Simulation summary

Hf2Ni2GeSi in P21/m | r2SCAN meta-GGA | atomic volume: 14.8 A^3/atom
hexagonal Cr1 O3 Sb1 Sr3 in No. 176, double counting: following, kelvin: 600 | PBEsol+DMFT at 600 K, paramagnetic | calculated paramagnetic-phase band gap from dynamical mean-field theory: 0.0 eV | largest long-time local moment (z component, paramagnetic DMFT): 2.5 Bohr magnetons | maximum DMFT instantaneous local moment √⟨m_z²⟩: 2.74 Bohr magnetons
CsMnCrF6 in Imma | DFT (PBE) | calculated density: 3.88 g/cc | energy above the convex hull of competing phases: -32 meV per atom | atomisation energy per atom: 4.40 eV per atom [experimental value: CsMnCrF6 (cubic, Fd-3m): density = 4.08 g/cm³ (pycnometry)]
AcRu2Ga2 in I4/mmm | r2SCAN meta-GGA | calculated density: 9.60 g/cc | energy above the convex hull of competing phases: 0 meV per atom | atomisation energy per atom: 4.81 eV per atom | total density of states (TDOS) at EF: 0.71 per eV per atom
monoclinic B4 Nd2 Os3 Ru1 in No. 5 | DFT (PBE) | modulus of rigidity (G): 60 GPa | modulus of elasticity in tension: 163 GPa
orthorhombic Ca2 Cd1 Sb2 in No. 62 | DFT (PBE) | net magnetic moment μ: 0.00 μB/atom
EuIF in P4/nmm | r²SCAN+rVV10 | bulk modulus B0: 25 GPa
CeCo3Ni2 in P6/mmm | r2SCAN meta-GGA | maximum atomic magnetic moment μ_max: 1.75 Bohr magnetons | spontaneous magnetization: 0.60 T | abs((N_↑ − N_↓)/(N_↑ + N_↓)) at EF: 66 %